Simulation summary

* C28H14I2N4 [P-1]: r2SCAN+D3(BJ) density 2.059 g/cm³, ⟨d_NN⟩ 1.216 Å, a-axis length 7.424 Å, b 8.136 Å, cell parameter along the c axis 9.633 Å, mean radius of the first coordination shell around the iodine site 2.086 Å
* CuAg9 [P4/m]: SevenNet-0 (machine-learned potential) ΔE_f 0.03 eV per atom
* Rh5Hf [Cmmm], external pressure of 2 GPa: OFR2 density of states within about 0.2 eV of the Fermi energy 1.112 states/eV per atom
* FePd2Pt5 [I4/mmm], at 1.5 GPa: r2SCAN meta-GGA density of states within about 0.2 eV of the Fermi energy 0.804 states/eV per atom, DOS spin polarization near E_F 1.98 %, largest local spin magnetic moment μ_spin 3.490 μB
* Pd7Hf [Fm-3m], external pressure of 4.5 GPa: HSE06 hybrid DFT calculated band gap 0.00 eV
* ordered ZnS0.25Se0.75 [Amm2], ε_[010] = -0.5%, uniaxial: LMBJ electron effective mass m* 0.21 mₑ
* YRhP [I41md]: PBEsol+DMFT largest long-lived d-shell local moment in the paramagnetic state 0.026 μB, max. d-shell μ_inst 1.160 μB, quasiparticle mass renormalisation 1.038
* Ti5In3 [Cmmm]: r2SCAN meta-GGA elastic Debye temperature θ_D 346.3 K
* SnCdPbS3 [Imm2]: PET-OMat-S (machine-learned potential) frequency of the lowest Γ-point optical mode (negative values denote imaginary frequencies) -93.06 1/cm
* ordered Mg0.4Cd0.2Hg0.4Te [C222_1]: optB88-vdW (remark: doubtful: it includes the strain energy of another functional's geometry) configurational energy (C222 ordering taken as zero) -0.007 meV atom⁻¹
* ordered CoPTe0.625Se0.375 [P1], -2% biaxial strain parallel to (001): GGA-PBEsol (remark: doubtful: the cell isn't fully relaxed) hole conductivity effective mass (directional harmonic mean) 0.417 mₑ, E(ε) − E(0) 14.75 meV atom⁻¹, mean in-plane stress σ_∥ (positive = tensile) -7.910 GPa
* Hf2WVC4 [R-3m]: MACE-MPA-0 (machine-learned potential) atomic volume 11.0 A^3/atom
* Mg2Pt2ZnIn [P-4m2]: HSE06 hybrid DFT (remark: without LO-TO splitting) highest phonon wavenumber at q = 0 (without LO–TO splitting) 274 1/cm
* AlNi2Cr [Pm-3m]: r2SCAN meta-GGA (remark: not the ground state) ΔE_f -0.28 eV per atom
* As4Se5 [P2_1/m]: optPBE-vdW electron effective mass m* 0.49 mₑ
* AuRhMn2Sb2 [P-4m2]: mBEEF atomic volume 19.9 A^3/atom